Computed values

TaTiRu$_{6}$ in Pmm2 / DFT-r2SCAN / enthalpy of formation -0.2 eV atom⁻¹
Cu$_{4}$InSn$_{2}$Bi in Pmm2 / DFT-HSE06 / enthalpy of formation 0.0 eV atom⁻¹
TaPt$_{14}$Cu in P4/mmm / DFT-HSE06 / enthalpy of formation -0.3 eV atom⁻¹
SrCaMg$_{2}$Hg$_{4}$Al$_{4}$ in C2/m / DFT-r2SCAN / enthalpy of formation -0.3 eV atom⁻¹